First-principles data

Cd3SSeTe (P3m1, #156) by PBE+D3(BJ) (remark: doubtful: the gap is so narrow that the bands may be crossed or inverted) -> computed band gap 0.05 eV